Compound  Space group  Case  Functional  Substitution energy [eV]
HfZrTaSi6  P2  Pb substituting for Ta, 1 in 4  DFT-PBEsol  4.56